| Crystal | Symmetry | System | Method | Result |
|---|---|---|---|---|
| TiAlO3 | R-3 | -0.5% biaxial strain in the (0001) plane | PBEsol+DMFT | long-time d-shell moment in the paramagnet (maximum over sites) 0.609 μ_B; max. instantaneous d moment 1.362 μ_B; ratio of the quasiparticle effective mass to the band mass 2.127 |
| V2H | I41/amd | - | PBEsol+DMFT | long-time d-shell moment in the paramagnet (maximum over sites) 0.185 μ_B; max. instantaneous d moment 1.852 μ_B; ratio of the quasiparticle effective mass to the band mass 1.280 |
| YNiB2 | Amm2 | - | PBEsol+DMFT | long-time d-shell moment in the paramagnet (maximum over sites) 0.069 μ_B; max. instantaneous d moment 1.073 μ_B; ratio of the quasiparticle effective mass to the band mass 1.096 |
| VP | Cmcm | - | PBEsol+DMFT | long-time d-shell moment in the paramagnet (maximum over sites) 0.231 μ_B; max. instantaneous d moment 1.849 μ_B; ratio of the quasiparticle effective mass to the band mass 1.268 |
| Ti2Ge | I4/mmm | - | PBEsol+DMFT | long-time d-shell moment in the paramagnet (maximum over sites) 0.093 μ_B; max. instantaneous d moment 1.647 μ_B; ratio of the quasiparticle effective mass to the band mass 1.182 |
| ZrRhPdAu | Pmmm | - | PBEsol+DMFT | long-time d-shell moment in the paramagnet (maximum over sites) 0.003 μ_B; max. instantaneous d moment 1.175 μ_B; ratio of the quasiparticle effective mass to the band mass 1.016 |
| HfMoS3Te | P3m1 | - | PBEsol+DMFT | long-time d-shell moment in the paramagnet (maximum over sites) 0.101 μ_B; max. instantaneous d moment 1.751 μ_B; ratio of the quasiparticle effective mass to the band mass 1.024 |
| MnHgS2 | P3m1 | on the lattice of CdHgS2 | PBEsol+DMFT | long-time d-shell moment in the paramagnet (maximum over sites) 4.612 μ_B; max. instantaneous d moment 4.647 μ_B |
| L12 NbRh3 | - | - | PBEsol+DMFT | long-time d-shell moment in the paramagnet (maximum over sites) 0.033 μ_B; max. instantaneous d moment 1.704 μ_B; ratio of the quasiparticle effective mass to the band mass 1.149 |
| Mo6PtAl | Pm-3 | - | PBEsol+DMFT | long-time d-shell moment in the paramagnet (maximum over sites) 0.046 μ_B; max. instantaneous d moment 1.762 μ_B; ratio of the quasiparticle effective mass to the band mass 1.097 |
| MnNi2SnN | P4/mmm | - | PBEsol+DMFT | long-time d-shell moment in the paramagnet (maximum over sites) 2.771 μ_B; max. instantaneous d moment 3.098 μ_B |
| NbWSSe3 | P3m1 | - | PBEsol+DMFT | long-time d-shell moment in the paramagnet (maximum over sites) 0.231 μ_B; max. instantaneous d moment 1.709 μ_B; ratio of the quasiparticle effective mass to the band mass 1.139 |
| Ti6O | P-31m | -1% biaxial strain in the (11-20) plane | PBEsol+DMFT | long-time d-shell moment in the paramagnet (maximum over sites) 0.120 μ_B; max. instantaneous d moment 1.650 μ_B; ratio of the quasiparticle effective mass to the band mass 1.240 |
| Ni2Si | P-62m | - | PBEsol+DMFT | long-time d-shell moment in the paramagnet (maximum over sites) 0.047 μ_B; max. instantaneous d moment 0.976 μ_B; ratio of the quasiparticle effective mass to the band mass 1.237 |
| KRhS2 | P-3m1 | - | PBEsol+DMFT | long-time d-shell moment in the paramagnet (maximum over sites) 0.036 μ_B; max. instantaneous d moment 1.161 μ_B |
| layered hexagonal MgMoN2 | - | +3% biaxial strain in the (10-10) plane | PBEsol+DMFT | long-time d-shell moment in the paramagnet (maximum over sites) 0.028 μ_B; max. instantaneous d moment 1.657 μ_B |